Computed values

| formula | space group | system | functional | remark | result | experiment |
|---|---|---|---|---|---|---|
| rhombohedral NaF3 (11-20) surface | R-3m, rhombohedral | d_slab = 7.4 Å | SevenNet-l3i5 (machine-learned potential) | - | surface energy 0.25 J/m2 | - |
| 2H delafossite YCuO2 | - | Ni incorporated on the Cu sublattice (Ni_{Cu}), 1 out of 8 | GGA-PBEsol | - | theoretical widest gap near the Fermi level 1.858 eV; theoretical gap between filled and empty levels 0.000 eV | undoped YCuO2 (phase not stated): optical gap 3.5 eV |
| K2CaSn2S4 | C2/m | neutral S vacancy (5-fold site), 27-atom cell, from the pure elements | r2SCAN+rVV10 | doubtful: it includes the strain energy of another functional's geometry | defect formation energy 3.13 eV | - |
| CsLiPbSe2 | - | slab cut parallel to the (001) plane, thickness ≈ 10 Å, indices referred to the ordered cell | HSE | - | theoretical smallest direct gap 2.296 eV | - |
| rhombohedral Cr2TaNbC4 (11-20) surface | R-3m, rhombohedral | d_slab = 7.7 Å | r²SCAN | - | surface energy 3.36 J/m2 | - |
| Ag2CdGeSe2Te2 | Fmm2 | - | r²SCAN | - | bulk modulus 47 GPa | - |
| monoclinic LiH3NI | P2_1, monoclinic | neutral vacancy on the H sublattice (V_{H}) (site 2 of 3), 48-atom simulation cell | DD-PBE0 | - | theoretical gap between filled and empty levels 4.622 eV; net spin moment of the cell 1 μB; largest spin moment on one atom 0.316 μB | - |
| LiSrCuF6 | P312 | - | PBEsol+DMFT | - | largest lasting moment of a d shell in the paramagnet 1.790 μB; largest instantaneous moment of a d shell 1.839 μB | - |